Simulation summary

Compound, Case, Theory, Remark, Average F–Ru ICOHP of added F bonded to 2 Ru [eV], "Mean BO(F–Ru) by ICOBI, added F bonded to 2 Ru"
Ru(0001) surface with a (2×2) quarter-monolayer oxygen overlayer at hcp sites and 15.9 subsequently adsorbed fluorine atoms per nm², A = 1.01 nm² per surface cell, r2SCAN+rVV10, "a rebuilt layer, which a real surface needn't reach; from a provisional projection", -2.46, 0.28